Calculated properties

threefold-coordinated oxygen vacancy adjacent to Al in 5 nm HfO2 on 3.6 nm SiO2 / VASP (HSE06 single points, Freysoldt) / EB: 1.26 eV / MW: 3.62 V / base-10 logarithm of the retention time t_ret in s: 6.73 / log₁₀ of the erasing time in s: -2.42
N2 on the +1%-strained NaF(001) surface / PySCF (PBE0-D3 in an embedded cluster) / EB: 0.0815 eV
PH3 adsorbed at the Zn site of MgO(001) under −3% strain / CCSD(T) embedded in MP2 and periodic PBE-D3 / EB: 0.183 eV